We ran r2SCAN+rVV10 on NiZrP [No. 187] and found that its net spin moment is 0.00 Bohr magnetons per atom. We ran r2SCAN+U on La2CuFeO6 [P21/c] and found that its mean atomic volume is 11.9 Å3/atom. We ran DFT-r2SCAN on HfNiY3N5 [No. 2] (remark: the magnetic order is undecided) and found that its net spin moment is 0.01 Bohr magnetons per atom. When HfFe2CdO6 [No. 57] is calculated with r2SCAN+U, the mean atomic volume is 12.0 Å3/atom. We ran DFT-HSE06 on BFO (BiFeO3) [No. 148] and found that its theoretical direct band gap is 4.12 eV, its volumetric mass density is 6.27 g/cm³ and its energy relative to competing phases is 125 meV per atom. Experimentally, BiFeO3 (R3c) has a density of 8.4 g/cm³. We ran DFT-r2SCAN on hexagonal terbium trihydride and found that its volumetric mass density is 6.94 g/cm³ and its energy relative to competing phases is -74 meV per atom. Experimentally, TbH3 (hexagonal, P-3c1) has a density of 6.81 g/cm³. We ran r2SCAN+rVV10 on MoCu2Te5 [No. 1] and found that its formation energy per atom is -0.06 eV atom⁻¹. When WSi [No. 129] is calculated with DFT-r2SCAN, the theoretical band gap is 0.00 eV. We ran r2SCAN+rVV10 on Zr3HfTh2Se6S6 [No. 1] and found that its net spin moment is 0.00 Bohr magnetons per atom. When SnHfCo2O6 [No. 98] is calculated with r2SCAN+U+rVV10, the formation energy per atom is -2.14 eV atom⁻¹. We ran DFT-r2SCAN on Zr5BN4 [No. 87] and found that its net spin moment is 0.00 Bohr magnetons per atom. When lanthana (La2O3) [No. 166] is calculated with DFT-r2SCAN, the net spin moment is 0.00 Bohr magnetons per atom. When CrTb6Te2(10-10) [No. 189] is calculated with DFT-r2SCAN, the γ_surf is 0.70 J m-2. When Nb3Ti2Te4 [No. 12] is calculated with DFT-r2SCAN, the bulk modulus is 78 GPa. We ran DFT-r2SCAN on MnMo2Hf [No. 156] and found that its net spin moment is 0.30 Bohr magnetons per atom. We ran derived from the RPA on the spins' coupling (on r2SCAN+U's orbitals) on jacobsite (Mn ferrite) and found that its EFM − E_AFM for the lowest antiparallel configuration (RPA) is 168 meV per magnetic atom.